rock-salt MgO, Ni_Mg, charge +1, spin 1/2, about D4h symmetry, nucleus: Mg with 6 O at 2.07 to 2.31 Å, 4.25 Å from the atom with the most spin, mean of 4 alike by PBEsol on HSE06 geometries (remark: the isotropic part lacks core polarization) -> isotropic HFCC of magnesium-25 -0.47 MHz, ²⁵Mg axial hyperfine parameter b (A∥ = a + 2b) -0.08 MHz